{"formula": "In2Ga2PSb3", "sg": "Amm2", "case": "+0.8% biaxial strain in the (001) plane", "xc": "PET-OMat-S (machine-learned potential)", "E_strain [meV/atom]": 0.780, "direction-averaged in-plane stress σip (positive for tension) [GPa]": 0.505}
{"formula": "trigonal In2SSe2", "sg": "P-3m1, no. 164", "xc": "LDA", "incompressibility [GPa]": 37}